{"compound": "Mg₆Hf₂ZrIn₃", "space_group": "C2/m", "system": "at 2 GPa", "method": "DFT-HSE06", "theoretical band gap [eV]": 0.0}